crystal  symmetry  case  method  remark  result
the Ni vacancy on Al-terminated D513 Ni2Al3(0001)  -  ideal cut, lowest-energy termination  r²SCAN  this method missed its lab check on pure metals' adatoms; this ideal face wouldn't be stable in equilibrium  migration barrier 2.21 eV; effective diffusion barrier, formation energy plus migration barrier, stoichiometric crystal at 300 °C 2.66 eV
Ga-Zn-O in the amorphous phase (Ga:Zn at. ratio 1:2)  -  Ga atom (with a share of the trapped electrons; neighbours O at 1.90, 2.01 and 2.06 Å; nearest metal Zn at 2.57 Å; 1.47 Å from the defect) at an O vacancy (charge 0; the missing O was bonded to 1 Ga and 2 Zn; nearest metals Ga at 1.5 Å, Zn at 1.6 Å, Zn at 2.0 Å, Ga at 3.1 Å and Zn at 3.6 Å)  r²SCAN  not checked against measurements; a learned potential made the glass; with the core hole its sign may differ  Ga 1s binding energy shift in the initial-state approximation, relative to the Ga mean in the pristine film 0.45 eV; change in the atom's initial-state Ga 1s binding energy on introducing the defect 0.22 eV
Hf-substituted Ir(111) (one host atom replaced in the top layer)  -  -  rev-vdW-DF2  this method missed its lab check on pure metals  Hf_Ir defect formation energy with chemical potentials from solid Hf and solid Ir -2.84 eV; segregation energy relative to the equivalent site 4.4 Å below the surface (negative if this site is favored) -0.37 eV
B–Pd pair (neutral atoms, isolated)  -  lowest-lying state found, measured from the free-atom dissociation limit  scalar-relativistic ωB97M-V  not checked against measurements  interatomic potential energy U(r) at r = 0.9 Å 51.79 eV; interatomic potential energy U(r) at r = 1 Å 28.43 eV; interatomic potential energy U(r) at r = 1.1 Å 14.95 eV; interatomic potential energy U(r) at r = 1.2 Å 7.026 eV; interatomic potential energy U(r) at r = 1.3 Å 2.319 eV; interatomic potential energy U(r) at r = 1.4 Å -0.455 eV
Cl on O's site in amorphous In-Ga oxide (In:Ga = 1:2)  -  charge -1, as a chloride ion, with two electrons trapped near it, with Cl bonded to Ga at 2.25 Å, Ga at 2.52 Å  r²SCAN  a learned potential made the glass  highest harmonic wavenumber of the defect with the host atoms frozen 295 cm⁻¹; Bader partial charge on that chlorine -0.65 e
monoclinic gallia  -  Ti<sub>Ga</sub> defect, most stable geometry for each charge state  DD-r2SCAN  the supercell may bias an open shell's anisotropy; not checked against measurements  P<sub>min</sub> (q = 0), lowest principal value of the elastic dipole tensor P<sub>ij</sub> (P > 0 for expansion) 3.8 eV; middle principal value of the elastic dipole tensor P<sub>ij</sub> at q = 0 (positive = expands the crystal) 4.3 eV; largest principal value of the elastic dipole tensor in charge state 0 (positive for lattice expansion) 6.2 eV
cleavage of the Si–O bond by aqueous HF<sub>2</sub>⁻ in the Si(OH)<sub>3</sub>-OSi(OH)<sub>3</sub> cluster model of SiO<sub>2</sub>  -  no further explicit waters, etchant at 1 mol/L, associative path  LC-ωPBE-D3(BJ)/SMD//B3LYP-D4  this method missed its lab check; with so few waters the separated reactants lie too high, so the etchant seems too reactive  G(reactant complex) − G(separated reactants) at 25 °C -11.5 kJ mol⁻¹; Gibbs free energy of the first transition state (Si-F bond formation) relative to the separated reactants at 25 °C 24.4 kJ mol⁻¹; Gibbs free energy of the intermediate (adduct) relative to the separated reactants at 25 °C 9.7 kJ mol⁻¹; ΔG‡ of the second TS (Si–O scission with H transfer, 25 °C) measured from the separated reactants 34.2 kJ mol⁻¹; Gibbs free energy of the product complex relative to the separated reactants at 25 °C 4.2 kJ mol⁻¹
the gas-phase dissociative electron attachment e⁻ + ZnCl2(PMe3) → ZnCl2⁻ + PMe3  -  -  B2GP-PLYP-D3(BJ)//ωB97X-D3(BJ)  not checked against measurements  reaction threshold energy from thermochemistry at 0 K 0.02 eV
short-circuited Pt(001)/PbTiO<sub>3</sub>(001)/Pt(001) capacitor with a tetragonal P4mm film  -  17 cation planes thick, ending in PbO, fcc Pt strained to fit the film, abrupt single-domain model, with Ca in place of all the outermost cations at its top interface, polarized toward the top interface  r2SCAN+rVV10  not checked against measurements; carriers spilled into the film in r2SCAN+rVV10, so barriers and fields reflect a pinned band edge, not the interface  P<sub>z</sub>(E = 0) of the mid-film structure 57.7 μC cm⁻²; electric displacement D at the film center 55.0 μC cm⁻²
dimerized Si(100)-(2×1) surface saturated with one Cl atom per dimer atom  -  reaction Cl* + Si2H6 → H* + SiH2(SiH3)Cl, surface cell area 1.18 nm²  r2SCAN+rVV10  not checked against measurements  adsorbed-product state energy with respect to the isolated reactants -0.01 eV; reaction energy to the fully separated products, referenced to the separated reactants 0.00 eV; gaseous product desorption energy 0.01 eV
amorphous In-Ga-Zn oxide (In:Ga:Zn = 1:1:2)  -  Zn atom (bonded to 4 O at 1.90 to 2.23 Å), defect-free, quenched sample 3  HSE06 on r2SCAN geometries  such values missed their lab check; a learned potential made the glass; the sign means little, as η is near 1  ⁶⁷Zn NQCC (C_Q) -33.8 MHz
initially bare AlN(10-10), after replacing 2.2 N per nm² by 3 Cl each  -  0.93 nm² cell  r2SCAN+rVV10  from a provisional projection  ⟨ICOHP⟩ of Cl–Al bonds, added Cl bound to 2 Al -4.67 eV; ICOBI-derived mean bond order of Cl–Al bonds formed by added Cl having 2 Al in the first coordination shell 0.54
bulk LaF3  P-3c1  etch reaction LaF3(s) + 3 Hacac(g) → La(acac)3(g) + 3 HF(g)  HSE06-D3(BJ)//r2SCAN+rVV10  only r2SCAN+rVV10 has a lab check's verdict  overall energy of reaction per atom etched 3.59 eV
α-quartz silicon(IV) oxide  -  Re<sub>Si</sub> defect  DD-RSH-CAM  spin-orbit coupling matters here, and is left out; less sure for a partly filled d or f shell; the host's gap may be too wide  double acceptor level (-1/-2) above E<sub>v</sub> 9.21 eV; double acceptor level (-1/-2) below E<sub>c</sub> 1.71 eV; triple acceptor level (-2/-3) above E<sub>v</sub> 9.58 eV; triple acceptor level (-2/-3) below E<sub>c</sub> 1.34 eV
the aqueous reaction H2O + Y(OH)2(OYF(OH)(H2O))(H2O) → YF(OH)2(H2O) + Y(OH)3(H2O)  -  undissociated molecules at 1 mol/L in pure water, no explicit solvent  ωB97M-V/SMD//B3LYP-D4  checked against only a few measurements  ΔG of reaction (25 °C) 39.3 kJ mol⁻¹; electronic reaction energy 70.7 kJ mol⁻¹
low-density amorphous InGaZnO<sub>4</sub> (5.53 g/cm³)  -  In atom (bonded to 5 O; 3.53 Å from the defect) at interstitial H (charge -1; as H on metal; nearest metals Ga at 1.6 Å, Zn at 1.7 Å, Ga at 3.1 Å, Ga at 3.1 Å and Ga at 3.1 Å)  r²SCAN  such values missed their lab check, which had only other elements; a learned potential made the glass; usually not the lowest form at this charge  C_Q(¹¹⁵In) 164 MHz; quadrupolar asymmetry parameter η<sub>Q</sub> 0.53